Calculated properties

an extra Sn atom in amorphous LaAlO3, charge +4, mean over cells' lowest sites | DFT-r2SCAN (remark: this method missed its lab check; a learned potential made the glass) | separation of the tin atom from its closest neighbor 1.99 Å